Relaxed structures from a DFT study of these cases:
- a 2-atom Mn cluster on bare β-Mo2N(001)
- a single Mn adatom on bare β-Mo2N(001)
- a 3-atom Mn cluster on bare β-Mo2N(001)
- a 4-atom Mn cluster on bare β-Mo2N(001)
- a 5-atom Mn cluster on bare β-Mo2N(001)
- a 6-atom Mn cluster on bare β-Mo2N(001)

They can include metastable forms and reference structures, such as a clean host or a free molecule. Learned potentials proposed many of the starting structures, and made any amorphous part.

A slab (Mn6Mo64N32, net moment 8.6 μB), relaxed in PBEsol with the first 48 atoms held:
102
Lattice="12.0144 0 0 0 12.0144 0 0 0 24.9" pbc="T T F"
Mo 3.004 0 2
Mo 9.011 0 2
Mo 0 3.004 2
Mo 6.007 3.004 2
Mo 3.004 6.007 2
Mo 9.011 6.007 2
Mo 0 9.011 2
Mo 6.007 9.011 2
N 4.505 1.502 2.11
N 10.513 1.502 2.11
N 1.502 4.505 2.11
N 7.509 4.505 2.11
N 4.505 7.509 2.11
N 10.513 7.509 2.11
N 1.502 10.513 2.11
N 7.509 10.513 2.11
Mo 0 0 2.221
Mo 6.007 0 2.221
Mo 3.004 3.004 2.221
Mo 9.011 3.004 2.221
Mo 0 6.007 2.221
Mo 6.007 6.007 2.221
Mo 3.004 9.011 2.221
Mo 9.011 9.011 2.221
Mo 1.502 1.502 3.975
Mo 7.509 1.502 3.975
Mo 4.505 4.505 3.975
Mo 10.513 4.505 3.975
Mo 1.502 7.509 3.975
Mo 7.509 7.509 3.975
Mo 4.505 10.513 3.975
Mo 10.513 10.513 3.975
N 3.004 0 4.085
N 9.011 0 4.085
N 0 3.004 4.085
N 6.007 3.004 4.085
N 3.004 6.007 4.085
N 9.011 6.007 4.085
N 0 9.011 4.085
N 6.007 9.011 4.085
Mo 4.505 1.502 4.196
Mo 10.513 1.502 4.196
Mo 1.502 4.505 4.196
Mo 7.509 4.505 4.196
Mo 4.505 7.509 4.196
Mo 10.513 7.509 4.196
Mo 1.502 10.513 4.196
Mo 7.509 10.513 4.196
Mo 9.047 2.968 5.897
N 7.504 1.503 6.048
N 10.511 4.511 6.048
N 1.497 7.511 6.047
N 4.504 10.517 6.047
N 1.508 1.501 6.055
N 4.505 4.519 6.067
N 7.495 7.509 6.066
Mo 2.993 9.021 6.134
N 10.514 10.507 6.055
Mo 0.046 11.969 6.117
Mo 6.017 0.004 6.155
Mo 5.921 2.94 6.245
Mo 3.004 3.011 6.152
Mo 0.064 3.062 6.234
Mo 5.975 6.04 6.167
Mo 12.01 5.997 6.155
Mo 9.074 6.094 6.245
Mo 9.004 9.011 6.152
Mo 8.953 11.951 6.234
Mo 3.005 6.026 6.259
Mo 0.017 9.029 6.254
Mo 5.988 9.01 6.258
Mo 2.985 11.998 6.254
N 9.001 3.014 7.913
Mo 7.532 4.483 7.891
Mo 1.503 10.511 7.949
Mo 1.441 1.544 8.048
Mo 4.507 1.527 8.027
Mo 10.509 1.506 7.993
Mo 1.477 4.468 8.02
Mo 1.517 7.529 8.011
Mo 10.488 7.507 8.027
Mo 4.451 7.564 7.96
Mo 4.486 10.498 8.011
Mo 7.546 10.538 8.02
Mo 10.471 10.574 8.048
Mo 7.424 1.398 8.089
Mo 4.494 4.455 8.081
Mo 10.616 4.591 8.089
Mo 7.56 7.521 8.081
N 0.059 11.956 8.238
N 2.978 2.986 8.284
N 0.075 6.082 8.301
N 5.868 6.146 8.321
N 2.976 9.038 8.334
N 9.028 9.037 8.284
N 5.933 11.939 8.301
Mn 6.148 3.04 9.57
Mn 8.974 5.866 9.571
Mn 9.106 0.298 9.694
Mn 11.717 2.908 9.694
Mn 8.91 3.105 9.808
Mn 6.588 5.426 9.916

A slab (Mn6Mo64N32, net moment 14.4 μB), relaxed in PBEsol with the first 48 atoms held:
102
Lattice="12.0144 0 0 0 12.0144 0 0 0 24.9" pbc="T T F"
Mo 3.004 0 2
Mo 9.011 0 2
Mo 0 3.004 2
Mo 6.007 3.004 2
Mo 3.004 6.007 2
Mo 9.011 6.007 2
Mo 0 9.011 2
Mo 6.007 9.011 2
N 4.505 1.502 2.11
N 10.513 1.502 2.11
N 1.502 4.505 2.11
N 7.509 4.505 2.11
N 4.505 7.509 2.11
N 10.513 7.509 2.11
N 1.502 10.513 2.11
N 7.509 10.513 2.11
Mo 0 0 2.221
Mo 6.007 0 2.221
Mo 3.004 3.004 2.221
Mo 9.011 3.004 2.221
Mo 0 6.007 2.221
Mo 6.007 6.007 2.221
Mo 3.004 9.011 2.221
Mo 9.011 9.011 2.221
Mo 1.502 1.502 3.975
Mo 7.509 1.502 3.975
Mo 4.505 4.505 3.975
Mo 10.513 4.505 3.975
Mo 1.502 7.509 3.975
Mo 7.509 7.509 3.975
Mo 4.505 10.513 3.975
Mo 10.513 10.513 3.975
N 3.004 0 4.085
N 9.011 0 4.085
N 0 3.004 4.085
N 6.007 3.004 4.085
N 3.004 6.007 4.085
N 9.011 6.007 4.085
N 0 9.011 4.085
N 6.007 9.011 4.085
Mo 4.505 1.502 4.196
Mo 10.513 1.502 4.196
Mo 1.502 4.505 4.196
Mo 7.509 4.505 4.196
Mo 4.505 7.509 4.196
Mo 10.513 7.509 4.196
Mo 1.502 10.513 4.196
Mo 7.509 10.513 4.196
Mo 3.033 2.971 5.926
Mo 11.996 6.022 6.031
N 7.501 7.512 6.049
N 4.509 10.505 6.046
N 1.496 1.498 6.058
N 7.512 1.497 6.057
N 4.506 4.505 6.062
N 10.509 4.5 6.064
Mo 6.003 6.005 6.149
N 1.498 7.512 6.067
Mo 8.994 9.023 6.138
N 10.511 10.516 6.051
Mo 6.045 11.991 6.124
Mo 0.006 0.01 6.173
Mo 11.944 2.933 6.246
Mo 9.015 2.996 6.161
Mo 3.058 6.08 6.242
Mo 2.994 9.002 6.166
Mo 2.974 11.975 6.235
Mo 6.032 3.019 6.262
Mo 9.01 6.012 6.254
Mo 6.019 9.033 6.265
Mo 12.01 9.022 6.258
Mo 9.003 11.993 6.261
N 2.991 2.963 7.939
Mo 10.465 7.546 7.937
Mo 4.503 1.505 7.977
Mo 10.534 1.519 8.019
Mo 1.525 4.475 7.979
Mo 7.496 4.484 8.012
Mo 4.478 7.507 8.013
Mo 7.545 7.521 8.015
Mo 1.497 10.509 7.954
Mo 4.488 10.544 8.013
Mo 7.5 10.515 7.954
Mo 10.502 10.495 8.018
Mo 1.423 1.442 8.082
Mo 7.469 1.528 8.052
Mo 10.497 4.443 8.088
Mo 4.58 4.62 8.101
N 11.921 6.115 8.067
Mo 1.579 7.538 8.09
N 8.997 2.979 8.292
N 6.071 6.089 8.284
N 8.983 9.05 8.327
N 3.017 9.078 8.324
N 11.986 11.938 8.337
N 6.025 11.965 8.277
Mn 5.81 2.967 9.627
Mn 2.881 5.827 9.62
Mn 0.191 3.121 9.666
Mn 3.026 3.059 9.851
Mn 0.239 5.768 9.897
Mn 1.647 4.423 11.2

A slab (Mn6Mo64N32, net moment 5.9 μB), relaxed in PBEsol with the first 48 atoms held:
102
Lattice="12.0144 0 0 0 12.0144 0 0 0 24.9" pbc="T T F"
Mo 3.004 0 2
Mo 9.011 0 2
Mo 0 3.004 2
Mo 6.007 3.004 2
Mo 3.004 6.007 2
Mo 9.011 6.007 2
Mo 0 9.011 2
Mo 6.007 9.011 2
N 4.505 1.502 2.11
N 10.513 1.502 2.11
N 1.502 4.505 2.11
N 7.509 4.505 2.11
N 4.505 7.509 2.11
N 10.513 7.509 2.11
N 1.502 10.513 2.11
N 7.509 10.513 2.11
Mo 0 0 2.221
Mo 6.007 0 2.221
Mo 3.004 3.004 2.221
Mo 9.011 3.004 2.221
Mo 0 6.007 2.221
Mo 6.007 6.007 2.221
Mo 3.004 9.011 2.221
Mo 9.011 9.011 2.221
Mo 1.502 1.502 3.975
Mo 7.509 1.502 3.975
Mo 4.505 4.505 3.975
Mo 10.513 4.505 3.975
Mo 1.502 7.509 3.975
Mo 7.509 7.509 3.975
Mo 4.505 10.513 3.975
Mo 10.513 10.513 3.975
N 3.004 0 4.085
N 9.011 0 4.085
N 0 3.004 4.085
N 6.007 3.004 4.085
N 3.004 6.007 4.085
N 9.011 6.007 4.085
N 0 9.011 4.085
N 6.007 9.011 4.085
Mo 4.505 1.502 4.196
Mo 10.513 1.502 4.196
Mo 1.502 4.505 4.196
Mo 7.509 4.505 4.196
Mo 4.505 7.509 4.196
Mo 10.513 7.509 4.196
Mo 1.502 10.513 4.196
Mo 7.509 10.513 4.196
Mo 12.002 6.003 5.953
N 1.502 7.513 6.028
N 7.507 7.518 6.044
Mo 12.003 0.01 6.147
N 1.502 1.5 6.057
N 7.509 1.5 6.06
Mo 3.05 2.964 6.128
N 4.515 4.499 6.063
N 10.512 4.5 6.057
Mo 6.01 5.985 6.144
Mo 3.008 9.015 6.057
Mo 8.996 9.047 6.139
N 4.512 10.511 6.054
N 10.508 10.523 6.067
Mo 3.035 0.021 6.249
Mo 9.022 3.01 6.168
Mo 3.037 6.034 6.236
Mo 8.959 5.976 6.241
Mo 6.005 11.997 6.162
Mo 8.998 -0.001 6.273
Mo 11.955 2.946 6.256
Mo 6.017 3 6.266
Mo 0 9.022 6.25
Mo 6.041 9.043 6.257
Mo 4.516 1.494 7.953
Mo 7.503 1.501 8.026
Mo 10.55 1.53 8.018
Mo 1.527 4.494 7.997
Mo 7.5 4.516 7.958
N 11.955 5.989 7.968
Mo 4.477 7.488 8.028
Mo 7.51 7.503 8.011
Mo 10.513 7.525 8.003
Mo 1.487 10.48 8.037
Mo 7.511 10.516 7.957
Mo 4.57 10.6 8.039
Mo 1.476 1.512 8.051
Mo 10.415 4.423 8.078
Mo 4.464 4.561 8.056
Mo 1.484 7.481 8.07
N 3.08 9.069 8.105
Mo 10.548 10.456 8.06
N 3.076 2.938 8.245
N 11.996 0.008 8.274
N 8.934 2.973 8.345
N 6.049 5.993 8.291
N 8.949 9.034 8.288
N 6.049 0.025 8.361
Mn 0.086 3.267 9.684
Mn 2.835 6.077 9.663
Mn 0.074 8.813 9.653
Mn 0.084 5.955 9.86
Mn 2.758 8.77 9.952
Mn 1.359 7.384 11.236

A slab (Mn6Mo64N32, net moment 1.8 μB), relaxed in PBEsol with the first 48 atoms held:
102
Lattice="12.0144 0 0 0 12.0144 0 0 0 24.9" pbc="T T F"
Mo 3.004 0 2
Mo 9.011 0 2
Mo 0 3.004 2
Mo 6.007 3.004 2
Mo 3.004 6.007 2
Mo 9.011 6.007 2
Mo 0 9.011 2
Mo 6.007 9.011 2
N 4.505 1.502 2.11
N 10.513 1.502 2.11
N 1.502 4.505 2.11
N 7.509 4.505 2.11
N 4.505 7.509 2.11
N 10.513 7.509 2.11
N 1.502 10.513 2.11
N 7.509 10.513 2.11
Mo 0 0 2.221
Mo 6.007 0 2.221
Mo 3.004 3.004 2.221
Mo 9.011 3.004 2.221
Mo 0 6.007 2.221
Mo 6.007 6.007 2.221
Mo 3.004 9.011 2.221
Mo 9.011 9.011 2.221
Mo 1.502 1.502 3.975
Mo 7.509 1.502 3.975
Mo 4.505 4.505 3.975
Mo 10.513 4.505 3.975
Mo 1.502 7.509 3.975
Mo 7.509 7.509 3.975
Mo 4.505 10.513 3.975
Mo 10.513 10.513 3.975
N 3.004 0 4.085
N 9.011 0 4.085
N 0 3.004 4.085
N 6.007 3.004 4.085
N 3.004 6.007 4.085
N 9.011 6.007 4.085
N 0 9.011 4.085
N 6.007 9.011 4.085
Mo 4.505 1.502 4.196
Mo 10.513 1.502 4.196
Mo 1.502 4.505 4.196
Mo 7.509 4.505 4.196
Mo 4.505 7.509 4.196
Mo 10.513 7.509 4.196
Mo 1.502 10.513 4.196
Mo 7.509 10.513 4.196
N 4.515 4.493 6.048
Mo 0.005 6.009 6.021
N 7.513 7.504 6.037
Mo 6.013 -0.001 6.14
Mo 11.95 0.058 6.139
N 1.5 1.494 6.058
N 7.506 1.509 6.052
Mo 3.015 2.99 6.133
N 10.505 4.513 6.052
Mo 6.03 5.967 6.103
N 1.519 7.507 6.051
Mo 9.006 9.036 6.143
N 4.497 10.485 6.076
N 10.508 10.525 6.064
Mo 9.003 3.038 6.152
Mo 11.968 2.984 6.237
Mo 3.006 5.973 6.232
Mo 3.065 8.934 6.237
Mo 11.95 8.949 6.23
Mo 6.048 9.036 6.243
Mo 9 0.015 6.256
Mo 3.079 0.06 6.264
Mo 6.024 3.014 6.259
Mo 8.975 5.975 6.255
Mo 1.427 10.537 7.788
Mo 7.498 4.522 7.947
Mo 7.547 10.531 7.948
Mo 4.498 1.488 8
Mo 7.541 1.522 8.019
Mo 10.457 1.556 7.956
Mo 10.45 4.435 8.047
Mo 1.495 4.49 8
Mo 4.444 4.539 8.046
N 11.959 5.951 8.048
Mo 7.494 7.536 8.004
Mo 10.514 7.509 8.011
Mo 1.535 1.54 8.062
Mo 4.499 7.436 8.071
Mo 1.535 7.462 8.093
Mo 10.495 10.43 8.077
Mo 4.7 10.595 8.071
N 6.131 0.062 8.331
N 11.853 0.144 8.342
N 3.038 2.987 8.267
N 6.056 5.986 8.265
N 8.948 9.002 8.303
N 8.957 3.025 8.368
Mn 2.903 9.426 9.244
N 3.154 7.636 9.478
Mn 2.973 11.863 9.538
Mn 0.08 8.937 9.551
Mn 2.742 5.871 9.756
Mn 0.616 11.372 9.89
Mn 0.055 6.146 9.967

A slab (Mn6Mo64N32, net moment 10.7 μB), relaxed in r2SCAN+rVV10 with the first 48 atoms held:
102
Lattice="12.0144 0 0 0 12.0144 0 0 0 24.9" pbc="T T F"
Mo 3.004 0 2
Mo 9.011 0 2
Mo 0 3.004 2
Mo 6.007 3.004 2
Mo 3.004 6.007 2
Mo 9.011 6.007 2
Mo 0 9.011 2
Mo 6.007 9.011 2
N 4.505 1.502 2.11
N 10.513 1.502 2.11
N 1.502 4.505 2.11
N 7.509 4.505 2.11
N 4.505 7.509 2.11
N 10.513 7.509 2.11
N 1.502 10.513 2.11
N 7.509 10.513 2.11
Mo 0 0 2.221
Mo 6.007 0 2.221
Mo 3.004 3.004 2.221
Mo 9.011 3.004 2.221
Mo 0 6.007 2.221
Mo 6.007 6.007 2.221
Mo 3.004 9.011 2.221
Mo 9.011 9.011 2.221
Mo 1.502 1.502 3.975
Mo 7.509 1.502 3.975
Mo 4.505 4.505 3.975
Mo 10.513 4.505 3.975
Mo 1.502 7.509 3.975
Mo 7.509 7.509 3.975
Mo 4.505 10.513 3.975
Mo 10.513 10.513 3.975
N 3.004 0 4.085
N 9.011 0 4.085
N 0 3.004 4.085
N 6.007 3.004 4.085
N 3.004 6.007 4.085
N 9.011 6.007 4.085
N 0 9.011 4.085
N 6.007 9.011 4.085
Mo 4.505 1.502 4.196
Mo 10.513 1.502 4.196
Mo 1.502 4.505 4.196
Mo 7.509 4.505 4.196
Mo 4.505 7.509 4.196
Mo 10.513 7.509 4.196
Mo 1.502 10.513 4.196
Mo 7.509 10.513 4.196
Mo 9.018 2.997 5.923
Mo 5.976 6.038 5.98
N 1.509 1.497 6.073
N 7.514 1.505 6.079
N 4.502 4.51 6.062
N 10.508 4.498 6.077
N 1.493 7.498 6.064
N 7.504 7.511 6.061
Mo 3.005 9.011 6.142
N 4.515 10.519 6.065
N 10.516 10.505 6.073
Mo 0.054 11.961 6.133
Mo 6.028 0.023 6.195
Mo 3.017 3.001 6.177
Mo 11.992 5.986 6.193
Mo 9.011 8.998 6.177
Mo 5.936 2.947 6.282
Mo 0.057 3.053 6.287
Mo 3.001 6.009 6.285
Mo 9.064 6.075 6.282
Mo 0.028 9.016 6.288
Mo 6.008 9.014 6.287
Mo 3.001 11.988 6.292
Mo 8.96 11.954 6.286
N 9.023 2.992 7.945
Mo 4.519 1.524 8.045
Mo 10.52 1.498 7.983
Mo 1.47 4.46 8.036
Mo 7.511 4.505 7.967
N 5.971 6.044 7.999
Mo 1.542 7.528 8.04
Mo 4.502 7.513 7.989
Mo 10.492 7.497 8.043
Mo 1.519 10.496 7.973
Mo 4.489 10.472 8.04
Mo 7.558 10.547 8.039
Mo 7.4 1.415 8.142
Mo 1.465 1.526 8.077
Mo 4.46 4.427 8.101
Mo 10.6 4.617 8.14
Mo 7.587 7.556 8.1
Mo 10.489 10.552 8.078
N 2.979 2.973 8.34
N 9.043 9.036 8.34
N 0.08 11.936 8.268
N 0.087 6.089 8.362
N 3.004 9.011 8.366
N 5.926 11.928 8.364
Mn 9.15 0.246 9.842
Mn 11.771 2.868 9.84
Mn 6.198 3.205 9.844
Mn 8.812 5.821 9.843
Mn 8.997 3.022 9.947
Mn 5.991 6.029 10.03

A slab (Mn6Mo64N32, net moment 9.3 μB), relaxed in RPBE with the first 48 atoms held:
102
Lattice="12.0144 0 0 0 12.0144 0 0 0 24.9" pbc="T T F"
Mo 3.004 0 2
Mo 9.011 0 2
Mo 0 3.004 2
Mo 6.007 3.004 2
Mo 3.004 6.007 2
Mo 9.011 6.007 2
Mo 0 9.011 2
Mo 6.007 9.011 2
N 4.505 1.502 2.11
N 10.513 1.502 2.11
N 1.502 4.505 2.11
N 7.509 4.505 2.11
N 4.505 7.509 2.11
N 10.513 7.509 2.11
N 1.502 10.513 2.11
N 7.509 10.513 2.11
Mo 0 0 2.221
Mo 6.007 0 2.221
Mo 3.004 3.004 2.221
Mo 9.011 3.004 2.221
Mo 0 6.007 2.221
Mo 6.007 6.007 2.221
Mo 3.004 9.011 2.221
Mo 9.011 9.011 2.221
Mo 1.502 1.502 3.975
Mo 7.509 1.502 3.975
Mo 4.505 4.505 3.975
Mo 10.513 4.505 3.975
Mo 1.502 7.509 3.975
Mo 7.509 7.509 3.975
Mo 4.505 10.513 3.975
Mo 10.513 10.513 3.975
N 3.004 0 4.085
N 9.011 0 4.085
N 0 3.004 4.085
N 6.007 3.004 4.085
N 3.004 6.007 4.085
N 9.011 6.007 4.085
N 0 9.011 4.085
N 6.007 9.011 4.085
Mo 4.505 1.502 4.196
Mo 10.513 1.502 4.196
Mo 1.502 4.505 4.196
Mo 7.509 4.505 4.196
Mo 4.505 7.509 4.196
Mo 10.513 7.509 4.196
Mo 1.502 10.513 4.196
Mo 7.509 10.513 4.196
Mo 9.038 2.976 5.999
N 1.507 1.503 6.117
N 7.507 1.506 6.104
N 4.512 4.518 6.133
N 10.508 4.508 6.104
N 1.496 7.505 6.111
N 7.497 7.502 6.132
N 4.509 10.518 6.111
N 10.512 10.508 6.117
Mo 6.028 0.011 6.245
Mo 3.007 3.014 6.238
Mo 12.004 5.986 6.245
Mo 2.997 9.017 6.213
Mo 9 9.007 6.238
Mo 0.032 11.982 6.209
Mo 5.939 2.956 6.336
Mo 0.057 3.051 6.314
Mo 3.006 6.021 6.34
Mo 5.993 6.021 6.257
Mo 9.059 6.075 6.336
Mo 0.016 9.025 6.33
Mo 5.994 9.008 6.34
Mo 2.989 11.999 6.33
Mo 8.963 11.958 6.314
Mo 1.448 1.539 8.149
Mo 4.508 1.519 8.132
Mo 10.506 1.509 8.129
N 8.996 3.018 8.056
Mo 1.478 4.468 8.13
Mo 7.521 4.493 8.072
Mo 1.521 7.529 8.11
Mo 10.496 7.506 8.131
Mo 4.452 7.563 8.07
Mo 1.507 10.507 8.055
Mo 4.485 10.493 8.11
Mo 7.546 10.536 8.13
Mo 10.475 10.566 8.148
Mo 7.434 1.402 8.198
Mo 4.499 4.452 8.19
Mo 10.612 4.58 8.198
Mo 7.563 7.516 8.189
N 2.98 2.984 8.422
N 0.079 6.081 8.444
N 9.031 9.034 8.422
N 5.934 11.936 8.444
N 0.063 11.952 8.382
N 5.87 6.144 8.47
N 2.98 9.035 8.496
Mn 6.095 2.965 9.887
Mn 9.049 5.92 9.887
Mn 9.109 0.28 9.974
Mn 11.734 2.906 9.974
Mn 8.919 3.096 10.068
Mn 6.543 5.472 10.163

A slab (Mn6Mo64N32, net moment 18.2 μB), relaxed in r2SCAN+rVV10 with the first 48 atoms held:
102
Lattice="12.0144 0 0 0 12.0144 0 0 0 24.9" pbc="T T F"
Mo 3.004 0 2
Mo 9.011 0 2
Mo 0 3.004 2
Mo 6.007 3.004 2
Mo 3.004 6.007 2
Mo 9.011 6.007 2
Mo 0 9.011 2
Mo 6.007 9.011 2
N 4.505 1.502 2.11
N 10.513 1.502 2.11
N 1.502 4.505 2.11
N 7.509 4.505 2.11
N 4.505 7.509 2.11
N 10.513 7.509 2.11
N 1.502 10.513 2.11
N 7.509 10.513 2.11
Mo 0 0 2.221
Mo 6.007 0 2.221
Mo 3.004 3.004 2.221
Mo 9.011 3.004 2.221
Mo 0 6.007 2.221
Mo 6.007 6.007 2.221
Mo 3.004 9.011 2.221
Mo 9.011 9.011 2.221
Mo 1.502 1.502 3.975
Mo 7.509 1.502 3.975
Mo 4.505 4.505 3.975
Mo 10.513 4.505 3.975
Mo 1.502 7.509 3.975
Mo 7.509 7.509 3.975
Mo 4.505 10.513 3.975
Mo 10.513 10.513 3.975
N 3.004 0 4.085
N 9.011 0 4.085
N 0 3.004 4.085
N 6.007 3.004 4.085
N 3.004 6.007 4.085
N 9.011 6.007 4.085
N 0 9.011 4.085
N 6.007 9.011 4.085
Mo 4.505 1.502 4.196
Mo 10.513 1.502 4.196
Mo 1.502 4.505 4.196
Mo 7.509 4.505 4.196
Mo 4.505 7.509 4.196
Mo 10.513 7.509 4.196
Mo 1.502 10.513 4.196
Mo 7.509 10.513 4.196
Mo 3.019 2.983 5.941
Mo 12.001 6.021 5.99
N 1.506 1.506 6.074
N 7.515 1.504 6.076
N 4.499 4.501 6.075
N 10.517 4.506 6.07
N 1.499 7.507 6.078
N 7.5 7.506 6.067
N 4.512 10.503 6.063
N 10.519 10.52 6.068
Mo 6.052 11.992 6.138
Mo 0.015 0.02 6.189
Mo 9.025 3 6.172
Mo 5.987 5.995 6.18
Mo 2.995 8.992 6.191
Mo 9.002 9.014 6.157
Mo 11.954 2.943 6.296
Mo 6.033 3.031 6.296
Mo 9.01 6.006 6.289
Mo 3.059 6.077 6.289
Mo 0.006 9.021 6.29
Mo 6.028 9.036 6.298
Mo 2.982 11.983 6.274
Mo 9.002 11.986 6.291
Mo 4.51 1.515 7.986
Mo 10.519 1.506 8.036
N 3.01 2.975 7.974
Mo 1.52 4.488 7.98
Mo 7.491 4.481 8.031
N 11.968 6.071 8.026
Mo 4.495 7.517 8.033
Mo 7.566 7.523 8.044
Mo 10.489 7.525 7.968
Mo 1.5 10.51 7.969
Mo 7.507 10.515 7.974
Mo 10.507 10.476 8.046
Mo 4.488 10.55 8.041
Mo 1.408 1.418 8.114
Mo 7.465 1.528 8.08
Mo 10.472 4.435 8.113
Mo 4.581 4.618 8.132
Mo 1.589 7.562 8.121
N 8.99 2.97 8.328
N 6.086 6.101 8.334
N 6.029 11.961 8.315
N 8.999 9.04 8.371
N 3.028 9.089 8.377
N 11.978 11.925 8.38
Mn 5.824 2.966 9.824
Mn 0.107 3.086 9.797
Mn 2.931 5.899 9.805
Mn 2.998 2.941 9.972
Mn 0.094 5.928 9.994
Mn 1.561 4.441 11.556

A slab (Mn6Mo64N32, net moment 16.5 μB), relaxed in RPBE with the first 48 atoms held:
102
Lattice="12.0144 0 0 0 12.0144 0 0 0 24.9" pbc="T T F"
Mo 3.004 0 2
Mo 9.011 0 2
Mo 0 3.004 2
Mo 6.007 3.004 2
Mo 3.004 6.007 2
Mo 9.011 6.007 2
Mo 0 9.011 2
Mo 6.007 9.011 2
N 4.505 1.502 2.11
N 10.513 1.502 2.11
N 1.502 4.505 2.11
N 7.509 4.505 2.11
N 4.505 7.509 2.11
N 10.513 7.509 2.11
N 1.502 10.513 2.11
N 7.509 10.513 2.11
Mo 0 0 2.221
Mo 6.007 0 2.221
Mo 3.004 3.004 2.221
Mo 9.011 3.004 2.221
Mo 0 6.007 2.221
Mo 6.007 6.007 2.221
Mo 3.004 9.011 2.221
Mo 9.011 9.011 2.221
Mo 1.502 1.502 3.975
Mo 7.509 1.502 3.975
Mo 4.505 4.505 3.975
Mo 10.513 4.505 3.975
Mo 1.502 7.509 3.975
Mo 7.509 7.509 3.975
Mo 4.505 10.513 3.975
Mo 10.513 10.513 3.975
N 3.004 0 4.085
N 9.011 0 4.085
N 0 3.004 4.085
N 6.007 3.004 4.085
N 3.004 6.007 4.085
N 9.011 6.007 4.085
N 0 9.011 4.085
N 6.007 9.011 4.085
Mo 4.505 1.502 4.196
Mo 10.513 1.502 4.196
Mo 1.502 4.505 4.196
Mo 7.509 4.505 4.196
Mo 4.505 7.509 4.196
Mo 10.513 7.509 4.196
Mo 1.502 10.513 4.196
Mo 7.509 10.513 4.196
Mo 3.02 2.982 6.031
N 1.5 1.5 6.115
N 7.512 1.503 6.127
N 4.504 4.505 6.117
N 10.511 4.501 6.119
Mo 12.005 6.012 6.12
N 1.499 7.509 6.127
N 7.499 7.508 6.117
N 4.508 10.504 6.112
N 10.515 10.518 6.118
Mo 8.999 9.019 6.225
Mo 6.043 11.998 6.214
Mo 0.011 0.016 6.259
Mo 6.032 3.024 6.345
Mo 9.019 3.002 6.251
Mo 11.963 2.953 6.335
Mo 5.992 5.996 6.254
Mo 9.012 6.013 6.338
Mo 3.05 6.068 6.33
Mo 0.001 9.021 6.343
Mo 2.994 8.995 6.259
Mo 6.022 9.032 6.344
Mo 2.987 11.986 6.32
Mo 9.005 11.996 6.342
Mo 4.516 1.512 8.097
Mo 10.529 1.513 8.122
N 3.005 2.975 8.089
Mo 1.519 4.488 8.119
Mo 7.49 4.482 8.123
Mo 4.485 7.508 8.12
Mo 7.551 7.523 8.118
Mo 10.473 7.54 8.061
Mo 1.5 10.509 8.063
Mo 4.493 10.542 8.113
Mo 7.506 10.515 8.068
Mo 10.501 10.491 8.121
Mo 1.415 1.44 8.186
Mo 7.466 1.529 8.159
Mo 10.493 4.438 8.186
Mo 4.567 4.6 8.204
N 11.941 6.095 8.201
Mo 1.587 7.538 8.195
N 8.994 2.976 8.437
N 6.074 6.091 8.441
N 6.027 11.963 8.434
N 8.99 9.046 8.488
N 3.022 9.081 8.478
N 11.984 11.935 8.484
Mn 5.811 2.979 9.932
Mn 0.139 3.086 9.929
Mn 2.93 5.862 9.925
Mn 2.987 2.957 10.087
Mn 0.171 5.845 10.129
Mn 1.6 4.414 11.638
